r²SCAN run on Ni₆AuGe₂ (P3̄m1, No. 164) finished: volumetric mass density = 10.72 g/cm3, decomposition energy ΔEd (compound minus competing phases) = 65 meV atom⁻¹, energy of cohesion = 4.50 eV/atom, N(EF) = 0.68 per eV per atom
LAK run on Ba₂V₂O₇ (barium divanadate) (C2/c, No. 15) finished: volumetric mass density = 4.48 g/cm3
r²SCAN run on ordered Mg₃.₂₅Zn₁.₇₅SbO₇F (I4̄2m, No. 121) finished: volumetric mass density = 4.74 g/cm3, decomposition energy ΔEd (compound minus competing phases) = 46 meV atom⁻¹, energy of cohesion = 4.61 eV/atom
r²SCAN run on Th₂MoTc₂CoSi₄ (Ibam, No. 72) finished: volumetric mass density = 8.82 g/cm3, decomposition energy ΔEd (compound minus competing phases) = 65 meV atom⁻¹, energy of cohesion = 5.96 eV/atom, N(EF) = 0.71 per eV per atom
GGA-PBEsol run on Zr₈AgAl₂Pb₄N₄ (Pm, No. 6) finished: volumetric mass density = 8.26 g/cm3, decomposition energy ΔEd (compound minus competing phases) = 86 meV atom⁻¹, N(EF) = 0.33 per eV per atom
r²SCAN run on TiNb₂C₂ (C2/c, No. 15) finished: volumetric mass density = 6.64 g/cm3, decomposition energy ΔEd (compound minus competing phases) = 52 meV atom⁻¹, energy of cohesion = 7.24 eV/atom, N(EF) = 0.66 per eV per atom
r2SCAN+U run on LaV₁₅F₄₈ (P1̄, No. 2) finished: volumetric mass density = 3.65 g/cm3, decomposition energy ΔEd (compound minus competing phases) = 22 meV atom⁻¹
r²SCAN run on Ce2IrAg (P21/m) finished: volumetric mass density = 9.53 g/cm3, decomposition energy ΔEd (compound minus competing phases) = 20 meV atom⁻¹, energy of cohesion = 5.00 eV/atom, N(EF) = 1.60 per eV per atom
r²SCAN run on V₆Au₃C₄ (P3̄1m, No. 162) finished: volumetric mass density = 10.19 g/cm3, decomposition energy ΔEd (compound minus competing phases) = 6 meV atom⁻¹, energy of cohesion = 5.78 eV/atom, N(EF) = 0.54 per eV per atom
GGA-PBEsol run on Ba2PdPb (P21/m) finished: volumetric mass density = 6.99 g/cm3, N(EF) = 0.10 per eV per atom
r²SCAN run on LaBN₂ (P1̄, No. 2) finished: volumetric mass density = 5.78 g/cm3, decomposition energy ΔEd (compound minus competing phases) = -12 meV atom⁻¹, energy of cohesion = 6.49 eV/atom
r²SCAN run on SnGe4 (I41/a) finished: volumetric mass density = 5.40 g/cm3, decomposition energy ΔEd (compound minus competing phases) = 22 meV atom⁻¹, energy of cohesion = 3.72 eV/atom
r²SCAN run on SnTaWO₇ (P2₁/m, No. 11) finished: volumetric mass density = 7.57 g/cm3, decomposition energy ΔEd (compound minus competing phases) = 199 meV atom⁻¹, energy of cohesion = 6.15 eV/atom, N(EF) = 0.13 per eV per atom
r2SCAN+rVV10 run on RbClO4 (I41/amd) finished: volumetric mass density = 3.25 g/cm3, decomposition energy ΔEd (compound minus competing phases) = 23 meV atom⁻¹, energy of cohesion = 3.00 eV/atom [experimental value: RbClO4 (Pnma): density = 3.01 g/cm³]
r²SCAN run on Sc2TaC2Br (P63/mmc) finished: volumetric mass density = 7.11 g/cm3, decomposition energy ΔEd (compound minus competing phases) = 31 meV atom⁻¹, energy of cohesion = 6.48 eV/atom, N(EF) = 0.15 per eV per atom
r²SCAN run on PdBi₂ (Pa3̄, No. 205) finished: volumetric mass density = 11.21 g/cm3, decomposition energy ΔEd (compound minus competing phases) = 28 meV atom⁻¹, energy of cohesion = 3.07 eV/atom, N(EF) = 0.37 per eV per atom [experimental value: PdBi2 (α, C2/m): density = 11.65 g/cm³ (X-ray density)]
r2SCAN+U run on Ni10Co5O16 (R-3m) finished: volumetric mass density = 6.51 g/cm3, decomposition energy ΔEd (compound minus competing phases) = 46 meV atom⁻¹
r2SCAN+rVV10 run on AgMgSeI (Pca2₁, No. 29) finished: volumetric mass density = 4.69 g/cm3, decomposition energy ΔEd (compound minus competing phases) = 44 meV atom⁻¹, energy of cohesion = 3.10 eV/atom
r2SCAN+rVV10 run on TlIn₃(BO₃)₄ (R3̄c, No. 167) finished: volumetric mass density = 6.11 g/cm3, decomposition energy ΔEd (compound minus competing phases) = 3 meV atom⁻¹, energy of cohesion = 5.67 eV/atom
r2SCAN+rVV10 run on Li2NdCuOSe2 (P4/nmm) finished: volumetric mass density = 5.43 g/cm3
r²SCAN run on Ag₉Au₂Sb (C2/m, No. 12) finished: volumetric mass density = 11.40 g/cm3, decomposition energy ΔEd (compound minus competing phases) = 65 meV atom⁻¹, energy of cohesion = 2.91 eV/atom, N(EF) = 0.27 per eV per atom
r²SCAN run on WCoRu₂ (Cmcm, No. 63) finished: volumetric mass density = 13.99 g/cm3, decomposition energy ΔEd (compound minus competing phases) = 31 meV atom⁻¹, energy of cohesion = 6.33 eV/atom, N(EF) = 0.65 per eV per atom
r²SCAN run on La₂CuAu₃ (Imm2, No. 44) finished: volumetric mass density = 10.97 g/cm3, decomposition energy ΔEd (compound minus competing phases) = -1 meV atom⁻¹, energy of cohesion = 4.42 eV/atom, N(EF) = 0.63 per eV per atom
r²SCAN run on Pd₆SiAs (Pmc2₁, No. 26) finished: volumetric mass density = 10.19 g/cm3, decomposition energy ΔEd (compound minus competing phases) = 10 meV atom⁻¹, energy of cohesion = 4.49 eV/atom, N(EF) = 0.39 per eV per atom
r2SCAN+rVV10 run on ZnSi₂O₅ (P2/c, No. 13) finished: volumetric mass density = 2.92 g/cm3, decomposition energy ΔEd (compound minus competing phases) = 51 meV atom⁻¹, energy of cohesion = 5.86 eV/atom
r²SCAN run on TiWTc2 (Fm-3m) finished: volumetric mass density = 11.91 g/cm3, decomposition energy ΔEd (compound minus competing phases) = -130 meV atom⁻¹, energy of cohesion = 6.75 eV/atom, N(EF) = 0.26 per eV per atom
r²SCAN run on TiPt6Sn (P4/mmm) finished: volumetric mass density = 17.68 g/cm3, decomposition energy ΔEd (compound minus competing phases) = 5 meV atom⁻¹, energy of cohesion = 5.92 eV/atom, N(EF) = 0.28 per eV per atom
r²SCAN run on NaBaLaWO6 (Pnnn) finished: volumetric mass density = 6.37 g/cm3, decomposition energy ΔEd (compound minus competing phases) = 82 meV atom⁻¹, energy of cohesion = 6.06 eV/atom
r²SCAN run on ZrN (zirconium(III) nitride) (P6₃/mmc, No. 194) finished: volumetric mass density = 7.23 g/cm3, decomposition energy ΔEd (compound minus competing phases) = -92 meV atom⁻¹, energy of cohesion = 7.18 eV/atom, N(EF) = 0.10 per eV per atom [experimental value: ZrN (NaCl type, Fm-3m): cohesive energy = 7.48 eV per atom; ZrN (rocksalt, Fm-3m): density = 7.3 g/cm³ (X-ray density)]
r2SCAN+rVV10 run on CsTi₁₅AlSn₄Bi₄ (P6̄m2, No. 187) finished: volumetric mass density = 6.55 g/cm3, decomposition energy ΔEd (compound minus competing phases) = 58 meV atom⁻¹, energy of cohesion = 4.42 eV/atom, N(EF) = 0.70 per eV per atom
r2SCAN+rVV10 run on SiO₂ (silicon(IV) oxide) (C2/m, No. 12) finished: volumetric mass density = 2.28 g/cm3, decomposition energy ΔEd (compound minus competing phases) = 39 meV atom⁻¹, energy of cohesion = 6.52 eV/atom [experimental value: SiO2 (amorphous, fused quartz): density = 2200 kg/m³ (298 K); SiO2 (phase not stated): cohesive energy = 424 kcal/mol]
r²SCAN run on LaNb₄C₄ (I4/m, No. 87) finished: volumetric mass density = 7.20 g/cm3, decomposition energy ΔEd (compound minus competing phases) = 29 meV atom⁻¹, energy of cohesion = 7.26 eV/atom, N(EF) = 0.42 per eV per atom